crystal	space group	system	theory	result
Ta₃Pt₄C	#166	-	r2SCAN	crystallographic density Dx 18.35 g/cm^3; E_hull (compound itself excluded from the hull) 315 meV atom⁻¹; cohesive energy (E_coh) 7.24 eV atom⁻¹; N(EF) 0.75 per eV per atom
LaSc₂NbS₆	#63	-	r²SCAN+rVV10	calculated min. direct gap 0.59 eV
LiFe₃Ni₃SiP₃	#187	-	r2SCAN	crystallographic density Dx 5.96 g/cm^3; cohesive energy (E_coh) 4.53 eV atom⁻¹; N(EF) 0.457 per eV per atom
CoSi₂Bi	#14	-	r²SCAN+rVV10	average volume per atom 17.9 A^3/atom
CuGa₃O₆	#14	-	r2SCAN	average volume per atom 9.6 A^3/atom
V₄Pd	#87	-	r²SCAN+rVV10	crystallographic density Dx 7.70 g/cm^3; E_hull (compound itself excluded from the hull) 15 meV atom⁻¹; cohesive energy (E_coh) 4.96 eV atom⁻¹; N(EF) 1.00 per eV per atom
AgGeSiTe₄	#13	no spin	r²SCAN+rVV10	crystallographic density Dx 5.41 g/cm^3; cohesive energy (E_coh) 3.21 eV atom⁻¹
ZrW2O7	P21/c	-	r²SCAN+rVV10	average volume per atom 11.3 A^3/atom